PbPS<sub>3</sub>, nanosheet; HSE06@PBE; ionization potential (IP): 6.63 eV
BiSb<sub>3</sub>Te<sub>6</sub> (space group R3m, #160), (0001)-plane biaxial strain: -0.5%; PBE+D3(BJ); (0001) out-of-plane strain: 0.542 %
In<sub>5</sub>PAs<sub>2</sub>Sb<sub>2</sub> (space group R3m, #160), external pressure of 0.5 GPa; DFT-LDA; calculated energy band gap: 0.00 eV
alpha-Si3N4 (space group P31c); DFT (PBE); cell length a: 7.812 angstrom; unit-cell parameter c: 5.662 angstrom; mass per unit volume: 3.114 g/cm³; average nearest-neighbour interatomic distance: 1.740 angstrom; shortest distance between silicon and a neighbouring atom: 1.734 angstrom; vs lab value: a = 7.759, c = 5.613 Å (α), density 3.2 g/cm³ (α, ceramic, hot pressed)